DFT results

At the r²SCAN level, Zr2GeSiTe2 (P-4m2) shows a bulk modulus B_0 of 41 GPa.